Simulation summary

formula & symmetry & system & functional & remark & result \\
\hline
tetragonal Nb6PtGa & I4/mmm & (100) surface, film 11.9 angstroms in thickness & GGA-PBEsol & - & density of states within about 0.2 eV of the Fermi level 1.028 states/eV per atom \\
SnZrS3 & Pnma & - & GGA-PBEsol & - & mean electron effective mass 0.73 m_e \\
cubic LaAg4Sn & F-43m & neutral point defect Sn_Ag, cell size N_atoms = 24 & HSE & - & density of states within about 0.4 eV of the Fermi level 0.383 states/eV per atom \\
wurtz-stannite Ag2CdSiS4 & - & point defect Pb_Ag, 1 of 8 replaced & r²SCAN & - & substitution energy 1.22 eV \\
monoclinic Ti11Sb5 & C2 & point defect Bi_Sb (site 1 of 2), 1 of 10 replaced & TM & - & density of states within about 0.4 eV of the Fermi level 1.022 states/eV per atom \\
monoclinic Cu9Sn2Sb & C2/m & point defect Zn_Cu (site 1 of 4), 1 of 36 replaced & GGA-PBEsol & - & density of states within about 0.4 eV of the Fermi level 0.294 states/eV per atom \\
orthorhombic WMo2Si6 & Fmmm & - & GGA-PBEsol & - & density of states within about 0.2 eV of the Fermi level 0.079 states/eV per atom; shear modulus (Hill average) 194.5 GPa; Young's modulus (Hill average) 452.5 GPa; Poisson's ratio (Hill average) 0.163; longitudinal speed of sound in a polycrystal 8.001 km/s; transverse speed of sound in a polycrystal 5.075 km/s \\
hexagonal CsVI3 & P63/mmc & (10-10) surface, film 6.9 angstroms in thickness & r2SCAN+D3(BJ)-ATM & not the ground state & net magnetic moment 0.60 μB/atom \\